Calculated properties

[DFT-r2SCAN] Al₂BPAs₂ (space group P3m1): lowest zone-center optical phonon frequency (negative if imaginary) = 70.41 1/cm
[DFT-HSE06] Cd₂HgSeTe₂ (space group Cm), (010) slab, 6.8 Å film: VBM depth below vacuum = 5.71 eV
[DFT-PBEsol] Ba₂Pt₄InSn (space group P3̄m1), neutral vacancy on the Pt sublattice (VPt) (next to 3 In and 3 Pt), 32-atom cell: N(E) within ~0.4 eV of E_F = 0.458 states/eV per atom
[DFT-r2SCAN] Y₂Sb (space group I4/mmm): N(E) within ~0.2 eV of E_F = 1.121 states/eV per atom
[DFT-PBEsol] MgZr4Cu (space group P4/mmm), (110) surface, 8.8 Å film: electron work function = 3.64 eV
[DFT (LDA)] HfPtS4 (space group P-3m1), neutral S-on-Pt antisite, 24-atom cell, from the pure elements (remark: doubtful: it includes the strain energy of another functional's geometry): energy of formation = 2.29 eV
[DFT-r2SCAN] ZrNbMn₂ (space group Fm3̄m), (110) slab, 8.7 Å film: magnetic moment per atom = 1.22 μB/atom
[WC] K2TaNbO6 (space group I4mm): atomic volume = 12.7 A^3/atom
[DFT-r2SCAN] PdAu₂In (space group P4/mmm), neutral vacancy on the In sublattice (VIn), 32-atom cell: average outward breathing displacement of the defect's nearest neighbours = -0.056 angstrom, maximum host-atom displacement = 0.109 angstrom
[DFT-HSE06] CsVI₃ (space group P6₃/mmc), (101̄0) slab, 20.7 Å film (remark: not the ground state): magnetic moment per atom = 0.60 μB/atom
[PBEsol+DMFT] Co₃Pt₅ (space group P4/mmm), (110) slab, 3.8 Å film: largest local d moment surviving at long times in the paramagnet = 1.799 μB, highest instantaneous on-site magnetic moment of the d electrons = 1.991 μB, m*/m_band = 5.594
[DFT-HSE06] barium molybdate (BaMoO₄) (space group P2₁/m), (001) slab, 14.9 Å film: surface energy σ = 0.25 J m⁻²
[DFT-HSE06] Rb₂NaRhCl₆ (space group P3̄m1), (101̄0) slab, 12.0 Å film: mean nearest-neighbour distance = 2.587 angstrom, film thickness t from the outermost nuclear positions = 10.06 angstrom, smallest interatomic separation = 2.351 angstrom
[HISS] UMo6S8 (space group R-3), Cl substituting for S (3-fold site), 6.25% Cl: net magnetic moment of the simulation cell (spin only) = 5.006 μB, largest atomic spin magnetic moment = 2.599 μB
[SCAN] ordered GeS₀.₅Se₀.₅ (space group Pmc2₁), freestanding sheet, 2 layers (remark: doubtful): electron band mass = 1.62 m_e
[DFT-HSE06] KMoPO₅Cl (space group P4/nmm), (100) slab, 6.4 Å film: theoretical electronic band gap = 3.05 eV
[DFT-HSE06] Mo₃Ag (space group Cmmm), (010) slab, 6.5 Å film: N(E) within ~0.2 eV of E_F = 0.682 states/eV per atom
[TM] Al₃N₂P (space group Cmc2₁): atomic volume = 12.9 A^3/atom
[WC] Ag₂Cu₃Al₈ (space group Cmmm), neutral Ag antisite on the Cu site (AgCu) (14-fold site), 26-atom cell, from the pure elements (remark: doubtful: it includes the strain energy of another functional's geometry): energy of formation = 0.63 eV
[DFT-PBEsol] Zn4SSe3 (space group P-43m), neutral Zn vacancy, 32-atom cell, from the pure elements: energy of formation = 3.35 eV
[DFT-PBEsol] NbVRu2 (space group P4/mmm), (110) surface, 8.2 Å film: surface energy σ = 2.91 J m⁻²
[MACE-MPA-0 (machine-learned potential)] ScRhPtIn (space group I4̄m2), (100) slab, 10.7 Å film: surface energy σ = 1.30 J m⁻²
[DFT-r2SCAN] magnesium hafnate (MgHfO₃) (space group R3̄), (101̄1) slab, 13.1 Å film: electron affinity (EA) = 2.21 eV
[DFT-HSE06] Cs₂Cd₂SnTe₄ (space group C2/m), (010) slab, 7.0 Å film: mean nearest-neighbour distance = 2.996 angstrom, film thickness t from the outermost nuclear positions = 6.900 angstrom, smallest interatomic separation = 2.661 angstrom